When TaTi (space group P6̄m2) ((1,1) superlattice) is calculated with r²SCAN, the calculated band gap is 0.00 eV.
We ran r²SCAN on Zr₃Pb (space group P6₃/mmc) and found that its calculated band gap is 0.00 eV. In experiments on Zr3Pb (A15, Pm-3n), the band gap is 0 eV (a metal, no gap).
We ran mTASK on LaRhPdSbAs (space group P4/nmm) and found that its calculated band gap is 0.00 eV.
When CuNi (space group P3̄m1) ((4,4) superlattice) is calculated with vdW-DF, the calculated band gap is 0.00 eV.
We ran PBEsol+DMFT on RhCo4 (space group I4/m) and found that its calculated band gap is 0.00 eV.
When Rb₂K₂AgAuP₂ (space group C2) ((1,1) superlattice) is calculated with r²SCAN, the calculated band gap is 1.32 eV.
We ran HSE on AuInGeSe₄ (space group I4̄) and found that its calculated band gap is 1.27 eV.
We ran r2SCAN-L on TiNi₂SiGe (space group I4mm) ((1,1) superlattice) and found that its calculated band gap is 0.00 eV.
When Cs₂MnCdBr₆ (space group P6̄m2) ((2,2) superlattice) is calculated with DD-r2SCANH (remark: not the ground state), the calculated band gap is 5.37 eV.
We ran PBEsol+SOC on YErPd2As2P2 (space group P4mm) (1 + 1 superlattice) and found that its calculated band gap is 0.00 eV.
We ran HSEsol on MgAlGaSe4 (space group P2) (2 + 2 superlattice) and found that its calculated band gap is 2.48 eV.
We ran r2SCAN+rVV10 on a two-dimensional (2D) nanosheet of SnAt₂ (double layer, interlayer rotation 180°, At at the Sn top site) and found that its calculated band gap is 1.64 eV.